Computed values

[r2SCAN meta-GGA] hexagonal PtAu3 (P-6m2), substitutional palladium impurity at the platinum site, 1 in every 9 substituted: substitution energy = -0.22 eV
[GGA-PBEsol] Cr3Si-type V3Pt, substitutional chromium impurity at the platinum site, 1 in every 8 substituted: substitution energy = 0.99 eV
[PET-OMat-S (machine-learned potential)] tetragonal ZrTi2Pt9 (P4/mmm), substitutional hafnium impurity at the titanium site, 1 in every 4 substituted: substitution energy = -0.88 eV
[HSE06 hybrid DFT] trigonal ordered Hg0.25Zn0.75Se0.75Te0.25 (P3m1), substitutional sulfur impurity at the tellurium site, 1 in every 4 substituted: substitution energy = -0.59 eV
[r2SCAN+D4] orthorhombic AlBP2 (Pmn21), substitutional indium impurity at the aluminum site, 1 in every 8 substituted: substitution energy = 1.31 eV
[GGA-PBEsol] tetragonal NaLi2CrO4 (I-42m), substitutional strontium impurity at the sodium site, 1 in every 4 substituted: substitution energy = -1.97 eV
[r2SCAN+D3(BJ)-ATM+SOC] trigonal LaCuCdAs2 (P3m1), substitutional magnesium impurity at the copper site, 1 in every 6 substituted (remark: doubtful: it includes the strain energy of another functional's geometry): substitution energy = -0.74 eV
[SG4] hexagonal Y5As3 (P63/mcm), substitutional scandium impurity at the yttrium site (15-fold site), 1 in every 20 substituted (remark: doubtful: it includes the strain energy of another functional's geometry): substitution energy = 0.29 eV